Within PBEsol, Ru2RhAl4 (R-3m) is found to have a c33 of 289.0 GPa, a c44 of 46.59 GPa, a VRH Poisson's ratio of 0.328, a polycrystalline longitudinal sound velocity of 6.234 km s⁻¹, a polycrystalline transverse sound velocity of 3.157 km s⁻¹ and a Θ_D (elastic) of 431.4 K.
Within HSE06, La2Pd4P3 (I-4m2) is found to have a c33 of 227.8 GPa, a c44 of 46.63 GPa, a VRH Poisson's ratio of 0.317, a polycrystalline longitudinal sound velocity of 5.060 km s⁻¹, a polycrystalline transverse sound velocity of 2.619 km s⁻¹ and a Θ_D (elastic) of 328.8 K.